Computed values

We ran LAK on bcc wolfram (remark: not checked against measurements) and found that its ρ₀ × λ, isotropic constant electron mean free path is 10.2 ×10⁻¹⁶ Ω m².

We ran LAK on r²SCAN geometries on a Ga atom (bonded to 4 O; to 5 O without the defect; 3.45 Å from the defect) at interstitial H (charge -1; as H on metal; nearest metals In at 1.8 Å, Ga at 2.1 Å, Ga at 2.6 Å, Ga at 2.8 Å and Ga at 2.8 Å) in amorphous InGaZnO4 (cooled at 3 K/ps) (remark: such values missed their lab check; a learned potential made the glass; usually not the lowest form at this charge; includes a lasting rearrangement of the glass) and found that its ⁷¹Ga C_Q is -20.0 MHz.

When the Ge–H oxidation reaction between the germanium model cluster GeH(GeH3)2-H and H2O2 in water (1 further explicit water, etchant at 1 mol/L, one-step oxidation) is calculated with LC-ωPBE-D3(BJ)/SMD//B3LYP-D4 (remark: this method missed its lab check), the complexation free energy at 25 °C (reactant complex minus separated reactants) is 28.2 kJ mol⁻¹, the G(TS) − G(separated reactants) at 25 °C for forming Ge-O and H-O while breaking Ge-H and O-O is 187.6 kJ mol⁻¹ and the ΔG(separated reactants → product complex) at 25 °C is -336.7 kJ mol⁻¹.

We ran r²SCAN+rVV10//rev-vdW-DF2 on Al(CH3)Br* on Al/Sc-terminated Al3Sc(111) (remark: the same calculation in rev-vdW-DF2 missed its lab check) and found that its E_f (vs. Al(s), HBr(g), CH4(g), H2(g)) is -1.81 eV.

When the gas-phase reaction CoCp(chd) + NH3 → Co(NH2)(chd) + CpH (chd: 1,3-cyclohexadiene) is calculated with PBE0-D3(BJ), the imaginary frequency of the transition state (absolute value) is 562 cm-1, the dTS(N-H), breaking bond is 1.599 angstrom, the dTS(Co-C), breaking bond is 3.031 angstrom, the interatomic distance between carbon and hydrogen in the transition state, for the bond that forms is 1.211 angstrom and the interatomic distance between cobalt and nitrogen in the transition state, for the bond that forms is 1.892 angstrom.

We ran PBE0-D3(BJ)//ωB97X-D3(BJ) on the gas-phase dissociative ionization e⁻ + TaOCl3 → TaOCl2 + Cl⁺ + 2 e⁻ (remark: not checked against measurements) and found that its thermochemical onset at 0 K is 17.82 eV.

When the Y_Hf–H_i pair in ordered Hf0.5Zr0.5O2 (space group Pc, monoclinic) (polar orthorhombic phase, Hf and Zr in alternate (001) planes, charge 0, C1 symmetry, local vibrational mode: the 2nd highest of 2, a bend or wag of H across its bond to O) is calculated with DFT (r2SCAN), the mode kinetic energy fraction on the defect H is 0.92 and the fraction of the mode's kinetic energy on one O atom 0.97 Å from the defect H atom is 0.04.

When an O atom (neighbours Zn at 1.93 Å (which has 4 O), Ga at 1.96 Å (4 O), In at 2.14 Å (5 O), In at 2.58 Å (6 O); 2.04 Å from the defect) at an O vacancy holding one H (charge -1; as H on metal; the missing O was bonded to 1 In, 2 Ga and 1 Zn; nearest metals Ga at 1.8 Å, In at 2.0 Å, In at 2.2 Å, Zn at 2.5 Å and In at 3.2 Å) in amorphous InGaZnO_x (In/Ga/Zn molar ratio 1/2/1) is calculated with LAK on r²SCAN geometries (remark: such values missed their lab check; a learned potential made the glass; the structure isn't a minimum in HSE06; metals trap two of the electrons, and in HSE06 such forms are almost never as stable as charge +1), the C_Q(¹⁷O) is 3.41 MHz and the EFG asymmetry parameter η is 0.70.

We ran harmonic transition-state theory on RPBE//rev-vdW-DF2 on the reaction TiCl4* + Si* → TiCl3* + SiCl* on Si-terminated C54-TiSi2(111) (remark: the surface itself rearranges) and found that its 200 °C forward rate constant per site at unit coverages, log10(k/s⁻¹) is 6.7, its 300 °C forward rate constant per site at unit coverages, log10(k/s⁻¹) is 7.7 and its 400 °C forward rate constant per site at unit coverages, log10(k/s⁻¹) is 8.4.

When an O atom (bonded to 2 In, 1 Ga and 1 Zn at 1.92 to 2.28 Å) in amorphous InGaZnO_x (In/Ga/Zn molar ratio 2/2/1) (defect-free, melt-quenched sample 1) is calculated with DFT (r2SCAN) (remark: such values missed their lab check; a learned potential made the glass), the C_Q(¹⁷O) is 3.68 MHz and the EFG asymmetry parameter η is 0.36.

We ran DFT (r2SCAN) on layered hexagonal (held flat) AlN with B on 16.7% of the cation sites (clamped to the wurtzite phase's (0001) plane at +3% biaxial strain, one quasi-random Al40B8N48 cell) (remark: not checked against measurements) and found that its a-axis length is 3.112 angstrom and its lattice constant c is 4.565 angstrom.

When a vacancy of As next to interstitial H in zinc-blende GaAs (space group F-43m) (charge +1, spin 1/2, about Cs symmetry, nucleus: Ga with 1 H at 1.60 Å and 3 As at 2.45 to 2.46 Å, 3.94 Å from the atom with the most spin) is calculated with DD-PBE0 on HSE06 geometries (remark: this charge is never the stable one), the net spin within the atom's Voronoi cell is 0.029 electrons.

We ran r²SCAN+rVV10 on the reaction Si-N + NH3 → Si-NH2 + H-N of one molecule with one Si-N bond in amorphous phase of Hf2Si2O5N2 (single bond of length 1.78 Å chosen for a low saddle-point energy, nearest neighbours 2 O and 2 N for the attacked Si, 1 Si and 3 Hf for the leaving N, angles to the bond at the latter 98°, 112° and 136°) (remark: barely checked against measurements; a learned potential made the glass; probably about 0.2 eV too low, to judge by coupled cluster on molecules; the search is unsure in glasses with a metal; the highest of 2 saddles; a higher saddle may lie on the way) and found that its ETS (vs. free gas + empty glass) is -0.18 eV.

When the gas-phase ion-pair formation e⁻ + nPrOH → nPr⁺ (rearranged) + OH⁻ + e⁻ (parent molecule: 1-propanol) is calculated with ωB97M-V//ωB97X-D3(BJ) (remark: not checked against measurements), the thermochemical onset at 0 K is 9.36 eV.

We ran DFT (r2SCAN) on a freestanding 1.12-nm-thick (110)-oriented thin film of molybdenum (space group Im-3m, cubic) (thickness: 5 atomic layers, top-side adsorbate: ordered H at 7.1 atoms/nm², temperature: 300 K, transport direction: [001]) (remark: not checked against measurements) and found that its ballistic Landauer conductance per unit width at μ − EF = -0.2 eV is 16.0 G₀/nm, its ballistic Landauer conductance per unit width at μ − EF = -0.1 eV is 15.6 G₀/nm, its ballistic Landauer conductance per unit width at μ − EF = +0.1 eV is 17.0 G₀/nm and its ballistic Landauer conductance per unit width at μ − EF = +0.2 eV is 18.6 G₀/nm.

When the second intermediate in the aqueous cleavage of the Ge-N bond of Ge(OH)3-NHGeH3 (a cluster model of germanium oxynitride) by F⁻ (3 further explicit waters, etchant at 1 mol/L, associative path; at this point: adduct) is calculated with ωB97M-V/SMD//B3LYP-D4, the bond order (Wiberg) of the Ge–N linkage to the departing fragment is 0.51, the partial charge on the central Ge from IAO population analysis is 1.73 e, the IAO partial charge of the leaving nitrogen atom is -0.88 e and the Wiberg bond index (WBI) for the new Ge-F bond is 0.48.

We ran hybrid DFT (HSE06) on P42/nmc ZrO2 with 6.25 cation% Si layered plane by plane into adjacent cation planes normal to the polar phase's b-axis (σ = 0, Zr30Si2O64 supercell) (remark: not checked against measurements) and found that its computed band gap (counting any defect levels) is 5.8 eV.

We ran rev-vdW-DF2 on r²SCAN+rVV10 geometries on one HF molecule in densified non-crystalline SiO2 (at the migration bottleneck of one glass model, inside a ring with 10 Si and 10 O members, centred 2.1 Å from the nearest atom before gas insertion, tightest contact 1.61 Å from guest H to host O) (remark: not checked against measurements; the glass is a bond-switching model) and found that its activation energy of permeability (peak of the lowest-barrier path across the glass, gas-phase reference) is 0.45 eV and its diffusion energy barrier ΔE_diff (top of the easiest pathway through the glass, with the lowest-energy site as zero) is 0.90 eV.

When grain-boundary B in fcc Rh, S11 (113)[1-10] symmetric tilt boundary (Γ = 1/0.84 atoms/nm²) is calculated with DFT (r2SCAN) (remark: only its sign was checked against measurements), the Rice-Wang embrittlement energy per solute atom, signed negative for embrittlers and positive for cohesion enhancers, solute at its lowest-energy site on either fracture surface is -0.12 eV and the ΔW_sep (solute at its lowest-energy fracture-surface site) is -0.02 J/m².

We ran optB88-vdW//r²SCAN+rVV10 on an inhibitor layer of 1-hexyne (bound by BuCCH → C6H9* + ½ H2) on bare TiN(100) (1.78 nm² cell) (remark: r2SCAN+rVV10 missed its lab check on layers' densities and losses; its electronic state is in doubt) and found that its mean reaction energy of the molecules added between 3.9 and 4.5 per nm² is -0.26 eV and its mean reaction energy of the molecules added between 4.5 and 5 per nm² is -0.76 eV.

When adsorbed CF on Co(0001) is calculated with rev-vdW-DF2 (remark: this method missed its lab check), the reaction energy to form it from the gases CH4, HF and H2 is 1.51 eV.

We ran rev-vdW-DF2 on the surface species Al(C2H5)2(pentane-2,4-dionato) on aluminum/iridium-terminated IrAl(110) (acac: acetylacetonate) (remark: a bond is so stretched that an adsorbate may be little more than its pieces) and found that its shortest Al-Ir distance (adsorbate Al, surface Ir) is 2.55 angstrom, its shortest aluminum-aluminum bond from adsorbate to surface is 2.76 angstrom, its shortest C-Ir distance (adsorbate C, surface Ir) is 2.18 angstrom, its shortest C-Al distance (adsorbate C, surface Al) is 2.39 angstrom, its shortest H-Al distance (adsorbate H, surface Al) is 1.96 angstrom and its shortest O-Al distance (adsorbate O, surface Al) is 1.85 angstrom.

We ran r²SCAN ΔSCF on the O atom (of those within 4 Å) whose 1s level changes most at an O vacancy holding one H (charge -1; with two electrons trapped on metals) in amorphous InGaZnO_x (In/Ga/Zn molar ratio 3/1/2) (remark: not checked against measurements; a learned potential made the glass; without the cell's charged background, about 0.2 eV higher per unit of positive charge; most sites may ionize in a larger cell; some sites include a lasting rearrangement of the glass; most sites are probably less stable than at charge +1) and found that its site-averaged O 1s CLS (10 sites, site BE minus mean O BE in the defect-free film) is -0.41 eV, its shift in O 1s core-electron binding energy (ΔCEBE) from the O average of the film without defects, minimum of 10 sites is -0.89 eV and its O 1s BE shift vs. the defect-free film's O mean (highest of 10 sites) is 0.68 eV.

When gaseous Zr(OtBu)4 (name: tetrakis(tert-butoxo)zirconium) is calculated with binary-encounter-Bethe (BEB) theory on Hartree-Fock orbitals with an ωB97M-V threshold (remark: not checked against measurements; Hartree-Fock's electronic state may differ from DFT's), the peak electron-impact total ionization cross section (TICS) is 51.5 Å² and the electron energy at the ionization cross section maximum is 80 eV.